First-principles data

Bi2 Sb4 Te9 (Cm) by r2SCAN+rVV10 (remark: doubtful: it includes the strain energy of another functional's geometry) → formation energy -0.2 eV per atom
sphalerite-type CdTe by vdW-DF (remark: doubtful: it includes the strain energy of another functional's geometry) → formation energy -0.4 eV per atom [experimental value: formation enthalpy = -22.1 kcal/mol, or -0.479 eV/atom (zincblende)]
As2 Pd1 Pt1 Sr1 (P4/nmm) by PET-OMat-S (machine-learned potential) → formation energy -0.8 eV per atom
Ag1 Mn1 O4 P1 (P-1) by TPSS (remark: doubtful: it includes the strain energy of another functional's geometry) → formation energy -1.6 eV per atom
Ag2 Ba1 S4 Ti1 (I222) by PET-OMat-S (machine-learned potential) → formation energy -1.1 eV per atom
K5 Na1 Sb2 (P3m1) by PET-OMAD-S (machine-learned potential) → formation energy -0.4 eV per atom
Y4HfZr3O14 (R-3m) by SevenNet-l3i5 (machine-learned potential) → formation energy -3.4 eV per atom
Y2O3 (R-3c) by MACE-MPA-0+D3(BJ) (machine-learned potential) → formation energy -3.7 eV per atom [experimental value: Y2O3 (C): formation enthalpy = -1905.3 kJ/mol (298 K)]
Al3 As3 Ga3 P2 Sb1 (Cm) by r2SCAN → formation energy -0.5 eV per atom
Co1 Ni1 Si4 (P4/nmm) by LDA → formation energy -0.5 eV per atom
Ta2AsP (Imm2) by PBE (remark: doubtful: it includes the strain energy of another functional's geometry) → formation energy -0.7 eV per atom
TaWSe4 (C2/m) by LDA (remark: doubtful: it includes the strain energy of another functional's geometry) → formation energy -0.7 eV per atom
Ge1 S1 Se3 Sn1 (P1) by PBEsol → formation energy -0.3 eV per atom
Ge1 Pd2 Pt1 Si3 Ti1 (Pm) by LDA (remark: doubtful: it includes the strain energy of another functional's geometry) → formation energy -0.5 eV per atom
MoRuSi (F-43m) by LDA (remark: doubtful: it includes the strain energy of another functional's geometry) → formation energy -0.2 eV per atom
Al4 As3 P1 (P-43m) by revPBE+D3(BJ) → formation energy -0.4 eV per atom